{"compound": "Sc4Si2TeSe", "space_group": "P2/m", "method": "PET-OMat-S (machine-learned potential)", "energy of mixing ΔE_mix (reference states: Sc2SiTe and Sc2SiSe, both in space group R-3m) [meV per atom]": 16.17}